the gas-phase ion-pair formation e⁻ + InMe3(CO) → InMe3⁻ + CO⁺ + e⁻ by r2SCAN-D4//ωB97X-D3(BJ) (remark: not checked against measurements) → thermochemical threshold energy at 0 K 13.68 eV